Calculated properties

With HSE06, we obtain for a substitutional Hf impurity at the Nb site in A15 niobium-three-tin (1/24 substitution) a mean density of states in a window of roughly ±0.4 eV centred on EF of 0.929 states/eV per atom.
With PBEsol+DMFT, we obtain for NbSnS2Se2 in P-3m1 a maximum long-time d-shell magnetic moment in the paramagnetic phase of 0.200 μB and a max. instantaneous d moment of 1.711 μB.
Calculations on HfZr4TiN6 in P3m1 with r2SCAN+rVV10+SOC yield a mean density of states in a window of roughly ±0.4 eV centred on EF of 0.342 states/eV per atom.
Calculations on a substitutional P impurity at the Se site in MgCd5SeTe5 in Pm (1/4 substitution) with HSE06 yield a calculated maximum gap around the Fermi energy of 1.638 eV and a calculated energy gap between occupied and unoccupied states of 0.000 eV.
With r2SCAN+D3(BJ), we obtain for the (100) surface of Cd3Hg2S4Se in I-4m2 (6.3 Å film) an ionisation energy of 5.6 eV.
With PBEsol, we obtain for Mo2RuCu in P4mm a mean density of states in a window of roughly ±0.2 eV centred on EF of 1.015 states/eV per atom, a mean magnitude of the group velocity on the Fermi surface of 2.588 10⁵ m/s, a Voigt–Reuss–Hill shear modulus of 63.05 GPa, an E_Hill of 175.2 GPa, an elastic stiffness coefficient c11 of 316.5 GPa and an elastic stiffness coefficient c12 of 262.6 GPa.
Calculations on intermetallic RuPt4Pd (110) in P4/mmm (3.9 Å thick film) with r2SCAN+D3(BJ) (remark: doubtful) yield a mean density of states in a window of roughly ±0.2 eV centred on EF of 1.275 states/eV per atom.
With HSE06, we obtain for a neutral Ti-on-Zr antisite (site 2 of 2) in HfZr2Ti2N5 in I4mm (50-atom cell) a mean density of states in a window of roughly ±0.4 eV centred on EF of 0.336 states/eV per atom.
Calculations on intermetallic Mg3Au2Zn2 in Cmmm with AM05 (remark: doubtful) yield a mean density of states in a window of roughly ±0.4 eV centred on EF of 0.269 states/eV per atom.
With r2SCAN-L, we obtain for a substitutional Te impurity at the S site in Sc2SbS in R-3m (1/7 substitution) a mean density of states in a window of roughly ±0.4 eV centred on EF of 0.468 states/eV per atom.
Calculations on Bi substituting for Pb in YCuPbS3 in Pnma (1 in 8) with vdW-DF-cx yield a total magnetization of the cell of 0.994 μB and a maximum atom-resolved spin moment of 0.403 μB.
With MS-PBEl, we obtain for a substitutional I impurity at the Te site (site 2 of 2) in BiTe2Br4 in P-1 (1/8 substitution) (remark: doubtful: it includes the strain energy of another functional's geometry) a ΔE_sub of -0.2 eV.
With EAM (force field), we obtain for FeW3 in Fm-3m a bulk elastic modulus of 253 GPa.
Calculations on the (10-10) surface plane of hafnium titanium silicide HfTiSi in P-62m (12.0 Å thick film) with r2SCAN yield a mean density of states in a window of roughly ±0.2 eV centred on EF of 0.835 states/eV per atom.
With HSE06, we obtain for intermetallic Zr3RuZn2 in P4/mmm a V/N of 18 Å³/atom.
Calculations on a freestanding sheet of indium gallium selenide In3GaSe4 in Cm (2-layer-thick film) with HISS+SOC (remark: doubtful) yield an electron affinity of 4.1 eV.
Calculations on intermetallic FeNi5 (110) in P4/mmm (3.5 Å thick film) with r2SCAN yield a mean density of states in a window of roughly ±0.2 eV centred on EF of 1.095 states/eV per atom, a spin polarization near EF of -65.81 % and a maximum atom-resolved spin moment of 3.334 μB.
Calculations on the lithium cadmium indium selenide LiCdInSe3 in Cm with r2SCAN yield a lattice constant a of 14.10 Å, a lattice constant b of 4.235 Å and a lattice constant c of 6.020 Å.
With r2SCAN+rVV10, we obtain for intermetallic MgYNiCu in F-43m a ΔHf of -0.2 eV/atom.
Calculations on the (010) surface of Fe3Pt2Ni in C2/m (7.9 Å film) with HSE12s yield a net magnetization of 2.0 Bohr magnetons per atom.
Calculations on CoNiCuAl2 in P3m1 with WC yield a mean density of states in a window of roughly ±0.4 eV centred on EF of 0.600 states/eV per atom.
Calculations on the (110) surface plane of ruthenium iron phosphide RuFeP4 in P2/m (12.2 Å thick film) with N12 yield a work function φ of 4.7 eV.
Calculations on the (100) surface plane of palladium gold telluride Pd8Au2Te in C2/m (20.6 Å thick film) with BLYP (remark: doubtful: it includes the strain energy of another functional's geometry) yield a specific surface energy of 1.0 J m⁻².
With PBEsol, we obtain for Cd4FeOTe2Se2 in C2 a mean density of states in a window of roughly ±0.4 eV centred on EF of 0.335 states/eV per atom, a spin polarization near EF of -86.45 %, a maximum atom-resolved spin moment of 3.154 μB and an enthalpy of mixing ΔH_mix from the I-4 end members Cd4FeOSe4 and Cd4FeOTe4 of 5.980 meV per atom.
With DD-r2SCANH, we obtain for the lead bismuth selenide Pb7Bi4Se13 in P-1 a calculated maximum gap around the Fermi energy of 1.058 eV and a calculated energy gap between occupied and unoccupied states of 1.058 eV. When Pb7Bi4Se13 (monoclinic, C2/m) is measured, the band gap is 0.29 eV.
With PET-OMat-S (machine-learned potential), we obtain for the potassium yttrium scandium telluride K2YScTe8 in P422 a Voigt–Reuss–Hill shear modulus of 15.35 GPa, an E_Hill of 38.66 GPa, a highest zone-center phonon frequency of the computed cell of 188.7 cm^-1, an enthalpy of mixing ΔH_mix from the P4/nbm end members KScTe4 and KYTe4 of -0.415 meV per atom, a Poisson's ratio from the Hill-averaged bulk and shear moduli of 0.260 and a longitudinal wave speed cL in a polycrystal of 3.071 km s⁻¹.
With HSE12, we obtain for a freestanding sheet of cadmium diiodide an electron affinity of 3.4 eV.
Calculations on Th2NBiO in I-4m2 with PBEsol yield a ΔHf of -2.2 eV/atom.
Calculations on Y4N2BrCl5 in Cm with r2SCAN yield a mass density of 3.806 g cm⁻³, an average distance from each atom to its closest neighbor of 2.518 Å, a lattice constant a of 15.79 Å, a lattice constant b of 3.840 Å, a lattice constant c of 10.64 Å and a lattice parameter β (conventional cell) of 120.0 °.
With LDA, we obtain for corundum-type divanadium trioxide a mean density of states in a window of roughly ±0.4 eV centred on EF of 0.826 states/eV per atom, a spin polarization near EF of 46.82 % and a maximum atom-resolved spin moment of 1.104 μB. In experiments on it, the ordered moment is 1.2 μB (for V).
With PET-OMat-S (machine-learned potential), we obtain for Mg8SeTe7 in Pmm2 a ΔHf of -0.9 eV/atom.
Calculations on tribarium silicate in P-43m with PBEsol+D4 yield a mean electronic dielectric constant ε∞ of 3.620, an isotropically averaged refractive index n(λ → ∞) of 1.903 and a Δn (ne − no) of 0.000.